{"formula": "TaV2Se4S2", "sg": "P3m1", "xc": "r²SCAN + SOC", "MAE per unit volume [MJ/m³]": -3.00, "E_MAE [meV per magnetic atom]": -1.8}